Computed values

Formula & Space group & System & Method & Remark & Defect formation energy [eV] \\
\hline
Sr$_2$Pt$_4$Zn$_3$In & No. 115 & neutral In on the Sr site, 30-site supercell, all Δμ = 0 relative to the elemental phases & hybrid DFT (HSE06) & doubtful: it includes the strain energy of another functional's geometry & 2.00 \\
Ga3Al5PAs7 & Pm & neutral As vacancy (site 7 of 7), 32-atom cell, from the pure elements & DFT (PBEsol) & - & 3.58 \\
La$_2$AsTe & No. 166 & neutral Te on the As site, 28-site supercell, all Δμ = 0 relative to the elemental phases & MACE-MPA-0 (machine-learned potential) & - & 0.17 \\
Bi$_3$SbSe$_3$Te$_3$ & No. 8 & neutral Sb on the Bi site (site 1 of 3), 30-site supercell, all Δμ = 0 relative to the elemental phases & HSE06+D3(BJ) & doubtful: it includes the strain energy of another functional's geometry & 0.40 \\
V6RhCu & Pm-3 & neutral Cu vacancy, 32-atom cell, from the pure elements & DFT (PBEsol) & - & 2.92 \\
MgAu5Ag2 & C2/m & neutral Mg vacancy, 32-atom cell, from the pure elements & SOGGA11 & doubtful: it includes the strain energy of another functional's geometry & 2.17 \\
Al$_2$B$_2$P$_3$Sb & No. 160 & neutral Sb on the P site (site 3 of 3), 32-site supercell, all Δμ = 0 relative to the elemental phases & WC & doubtful: it includes the strain energy of another functional's geometry & 0.59 \\
Nb$_{11}$W & No. 71 & neutral Nb vacancy (site 5 of 5), 36-atom cell, Nb-rich growth conditions & DFT (PBEsol) & - & 3.22 \\
Ga$_8$TeSe$_5$S$_2$ & No. 6 & neutral Ga vacancy (site 5 of 8), 32-site supercell, all Δμ = 0 relative to the elemental phases & rVV10 & - & 2.28 \\
KLiSO4 & P63 & neutral O vacancy (2-fold site), 42-atom cell, from the pure elements & vdW-DF-C09 & doubtful: it includes the strain energy of another functional's geometry & 2.87 \\
Cd$_3$ZnS$_3$Se & No. 38 & neutral S on the Se site, 32-site supercell, all Δμ = 0 relative to the elemental phases & TM & doubtful: it includes the strain energy of another functional's geometry & -0.28 \\
Ba$_3$InSe$_4$Cl & No. 140 & neutral Cl vacancy, 36-site supercell, all Δμ = 0 relative to the elemental phases & PET-OMat-S (machine-learned potential) & - & 3.18 \\
BiInTe3 & P-1 & neutral Bi vacancy, 30-atom cell, from the pure elements & rVV10 & - & 1.09 \\
TaCuGe$_2$ & No. 129 & neutral Ge vacancy (next to 4 Cu and 4 Ta), 32-site supercell, all Δμ = 0 relative to the elemental phases & rev-vdW-DF2 & doubtful: it includes the strain energy of another functional's geometry & 1.46 \\
Pb$_6$STe$_5$ & No. 2 & neutral Cu in an interstitial position, 24-site supercell, all Δμ = 0 relative to the elemental phases & AM05 & doubtful: it includes the strain energy of another functional's geometry & 0.94 \\
Co4PtNi3 & Pmma & neutral Pt-on-Co antisite (site 1 of 2), 32-atom cell, from the pure elements & DFT (r2SCAN) & - & 0.14 \\